{"compound": "interstitial O near the interface of SiO2 on 4H-SiC(11-20)", "system": "1.4 Å into the 4H-SiC from interface 1, bonded to 2 Si at charge +2, bonded to 3 Si at charge -2", "method": "TASK", "remark": "one site in one model; includes a wider rearrangement of the stack; its rebonding leaves an atom further out short of a bond; the defect moves or rebonds away from this site; the same calculation in HSE06 missed its lab check", "ε(+1/0) − E_VBM, 4H-SiC [eV]": 0.58}